Simulation summary

According to r²SCAN, Sr2Rh3AgSb4 (P-4m2) has an E_form of -0.69 eV/atom.
According to r²SCAN, ZrTiW (Imma) has a bulk modulus K of 155 GPa.
According to r²SCAN, Re3CsO6F10 (P-1, no. 2) has a m_e* (DOS) of 16 mₑ, a N_c at 300 K of 1.7e+21 cm^-3, a splitting between the lowest and second-lowest conduction bands of 0.03 eV, a DOS effective mass m*_DOS (holes) of 18 mₑ, an effective density of states in the valence band at 300 K of 1.9e+21 cm^-3 and a VB1–VB2 splitting of 0.05 eV.
At the r²SCAN level, Zn3Pt4Sr2Ge (P-4m2, no. 115) shows a Re(ε) at 633 nm of -7.7 and an optical dielectric constant (imaginary part, 633 nm) of 16.
According to r2SCAN+rVV10, CdBi2Cs4Cl12 (R-3m, no. 166) has a normalized first moment of the occupied Cd 4d projected density of states about the VBM of -7.19 eV, a Cl 3p PDOS per atom integrated over occupied states of 5.6 and a normalized first moment of the occupied Cl 3p projected density of states about the VBM of -1.79 eV.
At the r²SCAN level, Au4AgPtPd2 (P4/mmm, no. 123) shows a Fermi-level density of states g(E_F) in the presence of SOC of 0.41 per eV per atom.
At the r²SCAN level, BaSiF6 (Fm-3m, no. 225) shows a ratio of bulk to shear moduli (K/G) of 2.92, a longitudinal sound velocity v_L of 4.88 km/s, a transverse sound velocity of 2.37 km/s, an average acoustic velocity of 2.66 km/s, a θ_D of 293 K and a minimal lattice thermal conductivity (k_min) of 0.73 W/m-K.
According to r²SCAN, Ag2AuAl (P4/nmm) has an Au–Al nearest-neighbor distance of 2.64 Å, an Ag–Al nearest-neighbor distance of 2.78 Å and a shortest Ag–Ag distance of 2.84 Å.